DFT results

Si2N2O, recoiling Si atom, sinoite structure, axes c < b < a, bonded to 3 N and 1 O, 200-atom cell at 0 K, kicked about 3° off [-100], 15° from pointing at a bonded neighbour, on a line that passes 0.2 Å from the Si atom 3.1 Å ahead, one trajectory after a recoil of 27.1 eV by r2SCAN molecular dynamics -> distance of the struck atom from its site (at 36.25 fs) 1.16 Å, distance of the struck atom from its site (at 55.55 fs) 1.03 Å, distance of the struck atom from its site (at 82.85 fs) 0.40 Å, distance of the struck atom from its site (at 124.16 fs) 0.62 Å, distance of the struck atom from its site (at 185.35 fs) 1.01 Å, distance of the struck atom from its site (at 276.58 fs) 0.24 Å
amorphous SiO2 surface with 4.1 OH groups per square nanometer, reaction O-H* + O-Pd(hfac)* → (O)2Pd* + Hhfac (later ligand exchange; following O-H* + Pd(hfac)2 → O-Pd(hfac)* + Hhfac; the grafted Pd is bonded to one O and one OH of the surface), 1.45 nm² cell by HSE06-D3(BJ)//r2SCAN+rVV10 (remark: r2SCAN+rVV10 missed its lab check on barriers; may be largely strain; one patch of a glass that a learned potential made; the path ends above the lowest product, and the step's own rise may be far lower) -> overall barrier (largest rise from any state to a later one, desorption included) 3.34 eV
hydroxylated m-HfO2(001) at a bridging OH coverage of 7.6 nm⁻², surface Hf atom (bonded to 8 O; 4.2 Å below the adsorbate-free surface's top heavy atom) beside reacted F2 (split into 2 × F (on Hf)), coverage 0.95 per nm² by r2SCAN on r2SCAN+rVV10 geometries (remark: other products may be lower) -> Bader charge of Hf (ground state) 2.65 e, Bader charge of Hf (with the core hole, counting its charge) 2.80 e
GeSe2 glass, reaction Ge-Se + H2O → Ge-OH + H-Se of one molecule with one Ge-Se bond, lowest found in a search over such bonds by r2SCAN on r2SCAN+rVV10 geometries (remark: barely checked against measurements; a learned potential made the glass; probably about 0.2 eV too low, to judge by coupled cluster on molecules) -> transition-state energy (relative to the free gas and the empty glass) 0.41 eV